Calculated properties

| Compound | Space group | Functional | Cell volume per atom [A^3/atom] |
|---|---|---|---|
| tetragonal Pt7PdSi2 | I4/mmm | DFT (r2SCAN) | 15.4 |
| trigonal Ti3TeI4Br3 | P3m1 | r²SCAN+U+rVV10 | 32.3 |